Simulation summary

| Formula | Space group | Case | Theory | Energy relative to the R3 ordering with 100% unlike pairs [meV per atom] |
|---|---|---|---|---|
| Mg2AgO6I | R3 | R3 order with 25% unlike pairs | DFT-PBEsol | 42.44 |